DFT results

## Zn2SiO4 phase II, substitutional Pt on the Si site (Pt_Si), 1/4 substitution
PET-OMat-S+D3(BJ) (machine-learned potential) results
substitution energy: 10.95 eV

## Co2PtPd intermetallic (P4/mmm), substitutional Li on the Pd site (Li_Pd), doped with 25% lithium
PBEsol+DMFT results
largest lasting moment of a d shell in the paramagnet: 1.812 μB
largest instantaneous moment of a d shell: 1.942 μB

## Pt4Ni5 intermetallic (I4/mmm)
HSE06 results
calculated band gap: 0.00 eV

## Al2BiSbO8 (Cmmm)
r²SCAN results
lattice constant a: 6.376 Å
lattice constant b: 6.483 Å
lattice constant c: 6.193 Å
density: 6.652 g/cm³
mean distance to the nearest neighbour: 1.934 Å
shortest distance between two atoms: 1.900 Å

## KReF6 (R-3m)
r²SCAN results
volume: 15.0 Å³/atom

## ordered Cd0.25Hg0.75Se (Pmn2_1)
GGA-PBEsol results
volume: 28.9 Å³/atom

## Mo2P3 (molybdenum phosphide) (P-6m2), substitutional Se on the P site (Se_P) (6-fold site), 1/21 substitution
r²SCAN results
density of states within about 0.4 eV of the Fermi level: 0.261 states/eV per atom

## ScCoH3 (scandium cobalt hydride) (Cmcm)
GGA-PBEsol results
bulk modulus: 131 GPa

## Cd2Zn3O5 (R-3m), In substituting for Cd, 1 in 8
GGA-PBEsol results
substitution energy: -0.42 eV

## MnCo2Ga3 (P4/mmm)
r²SCAN results
elastic constant C13: 128.9 GPa
elastic constant C33: 164.8 GPa
elastic constant C44: 105.9 GPa
largest spin moment on one atom: 3.336 μB
Poisson's ratio (Hill average): 0.301
longitudinal speed of sound in a polycrystal: 5.300 km/s

## TaTiNbMo5 intermetallic (Fmm2)
GGA-PBEsol results
volume: 15.8 Å³/atom

## K2MnSe2 (Ibam), neutral K interstitial, 30-atom cell
LDA results
remark: not the ground state
net spin moment of the cell: 29 μB
largest spin moment on one atom: 4.347 μB

## Y2MnAsO8 (100) (I-4m2), film thickness 3.5 Å
HISS results
magnetic moment: 0.17 μB/atom

## AgIn5Te8 (P-42m), As substituting for Te (next to 3 In), 1 in 16
GGA-PBEsol results
substitution energy: 0.65 eV

## AlP (P42/mnm), (001) surface, 3.9 Å film
HSE06 results
calculated smallest direct gap: 3.348 eV
experiment: bulk AlP (F-43m): smallest direct gap = 3.56 eV (300 K)

## Rb4TeSSe4 (Cm)
GGA-PBEsol results
formation energy: -0.79 eV/atom

## PbCdI4 (lead cadmium iodide) (C2/m), substitutional Bi on the Cd site (Bi_Cd), 1/6 substitution
rVV10 results
remark: doubtful
substitution energy: 1.40 eV

## HfPd2Ag (P4/mmm)
PET-OMat-S (machine-learned potential) results
remark: without LO-TO splitting
highest zone-center phonon: 177 cm-1

## WReS3Se (Cm)
LDA results
density of states within about 0.2 eV of the Fermi level: 0.472 states/eV per atom

## HfTiSe2Te2 (P3m1)
LDA results
density of states within about 0.4 eV of the Fermi level: 0.442 states/eV per atom

## IrAl3 intermetallic (P6_3/mmc), (0001)-oriented surface, film thickness 15.5 Å
r²SCAN results
work function: 3.74 eV

## MgB4 (magnesium boride) (Pnma), (001)-oriented surface, film thickness 11.1 Å
SCAN+rVV10 results
remark: doubtful: it includes the strain energy of another functional's geometry
surface energy: 2.56 J/m2

## CsRhSeS (R3m)
M05 results
calculated band gap: 2.73 eV

## MnAl2Ge, (001) film, about 8 Å thick (on the ordered crystal's own axes), with Ga for the outermost Al
r²SCAN results
magnetic moment: 0.80 μB/atom

## TaTe2 (tantalum telluride), substitutional Bi on the Ta site (Bi_Ta) in a sheet, 1/12 substitution
r²SCAN+D3(BJ)-ATM results
work function: 5.08 eV

## Au2Ag (Cmcm), (100) surface, 8.2 Å film
r²SCAN results
surface energy: 1.05 J/m2

## Ga2Te5 (gallium telluride) (Cmc2_1)
LDA results
remark: doubtful
electron effective mass: 0.32 m_e

## La8Sn5P (lanthanum tin phosphide) (I-4)
r²SCAN results
lattice constant a: 9.690 Å
lattice constant c: 9.766 Å

## Ti2PdSi2 (P4/mbm), neutral Pd-on-Ti antisite, 30-atom cell, from the pure elements
HSE06 results
remark: doubtful: it includes the strain energy of another functional's geometry
formation energy: 1.00 eV

## La2YPt2 intermetallic (P4/mbm), neutral native La interstitial (La_i), 30-atom supercell
GGA-PBEsol results
density of states within about 0.4 eV of the Fermi level: 0.900 states/eV per atom

## Y6Bi3TeSe2 (010) (C2/m), film thickness 19.2 Å
HSE06 results
remark: doubtful: it includes the strain energy of another functional's geometry
surface energy: 0.94 J/m2

## TaV2W2Si10 (tantalum vanadium tungsten silicide) (I4/mmm), substitutional Mo on the W site (Mo_W), doped with 12.5% molybdenum
HISS results
density of states within about 0.4 eV of the Fermi level: 0.210 states/eV per atom